compound; symmetry; method; ⟨ε_2^inter⟩ (λ = 800–2500 nm); average C_abs/V of a small sphere in water (λ = 700–1350 nm) [μm² per μm³]; average C_abs/V of a small sphere in water (λ = 400–700 nm) [μm² per μm³]
CuAl2-type iron distannide; -; DFT-r2SCAN; 44.8; 2.7; 7.3
Ti5NbMn4; #123; DFT-r2SCAN; 39.8; 5.2; 11.0
W2N (ditungsten nitride); #194; DFT-r2SCAN; 14.0; 6.6; 11.3
Sc4GeS3; #139; DFT-r2SCAN; 5.9; 15.5; 18.8